{"compound": "BaCaMg2In2", "space_group": "P-3m1", "method": "PET-OMat-S (machine-learned potential)", "G_VRH [GPa]": 16.86, "isotropic Young's modulus in the Voigt–Reuss–Hill (VRH) scheme [GPa]": 41.98, "C11 [GPa]": 62.99, "C12 [GPa]": 24.32, "C13 [GPa]": 8.92, "C33 [GPa]": 44.96}
{"compound": "Li6Br2ICl3", "space_group": "P1", "method": "PET-OMat-S+D3(BJ) (machine-learned potential)", "atomic volume [A^3/atom]": 22.7}
{"compound": "Ta4AlGa3B4", "space_group": "Cm", "method": "SG4", "formation energy [eV per atom]": -0.51}
{"compound": "β-calcium nitride", "method": "CAM-B3LYP", "atomic volume [A^3/atom]": 18.0}
{"compound": "LaRu2As2", "space_group": "I4/mmm", "method": "rMS-RPBEl", "formation energy [eV per atom]": -0.82}
{"compound": "Nb2Al", "space_group": "I4/mmm", "method": "rev-vdW-DF2", "remark": "without LO-TO splitting", "highest phonon wavenumber at q = 0 (without LO–TO splitting) [cm-1]": 304}
{"compound": "AgGaCl3Br", "space_group": "P1", "system": "-2% uniaxial strain along [100]", "method": "PET-OMAD-S (machine-learned potential)", "atomic volume [A^3/atom]": 29.3}
{"compound": "Ba2NiAgAs2", "space_group": "P-6m2", "method": "HSE06", "calculated VBM–CBM gap [eV]": 0.00}